Computed values

SrInClBr2 (P21/m) | HSE12s | computed minimum direct band gap: 3.658 eV
CaKO4RbSn (#10), under biaxial strain of +1.5% in the (001) plane | PET-OMat-S (machine-learned potential) | strain-induced change in total energy: 3.921 meV per atom | mean in-plane stress (negative in compression): 2.554 GPa
CdYSn2 (P4/mmm) | HSE06 (remark: without LO-TO splitting) | ω_max(Γ): 172 1/cm
Al3GaNbZr (#160) | PET-MAD-S 1.6 (machine-learned potential) | formation energy from the elements: -0.49 eV/atom
ordered PdGe0.5Si0.5 (#225) | PBEsol | formation energy from the elements: -0.31 eV/atom
Cd3Ni2 (#164), constrained to the Pd2Cd3 lattice | HSE03 (remark: without LO-TO splitting) | ω_max(Γ): 150 1/cm
FePd7 (#225) | PBEsol+SOC | computed band gap: 0.00 eV
CoLa2Sn (#160), under biaxial strain of +1.6% in the (11-20) plane | vdW-DF3-opt1 | electronic density of states near the Fermi level (within about 0.2 eV): 0.941 states/eV per atom | mean carrier speed at the Fermi energy: 2.342 10⁵ m/s | strain-induced change in total energy: 2.037 meV per atom | mean in-plane stress (negative in compression): 0.811 GPa